Calculated properties

According to B3LYP-D4/C-PCM with no outer waters, [TeF3(OH)2]⁻(aq) (five-coordinate, distorted square pyramid, S = 0) has a shortest bond distance d(Te–F) of 2.076 Å, a d_max(Te–F) of 2.131 Å, a shortest Te–O(hydroxo) bond distance of 1.971 Å and a longest Te–O(hydroxide) bond length of 2.027 Å.